At the PBEsol on r2SCAN geometries level, K diffusion by exchange with a vacancy in C2SiTi3 in No. 194 (on the Si sublattice, in a pair with one Si vacancy) (remark: not checked against measurements) shows a solute-vacancy binding energy (positive if they attract) of -0.05 eV.
According to RPBE on r2SCAN geometries, Mn diffusion by exchange with a vacancy in NNb in No. 187 (on the Nb sublattice, in a pair with one Nb vacancy) (remark: not checked against measurements) has a solute-vacancy binding energy (positive if they attract) of 0.16 eV.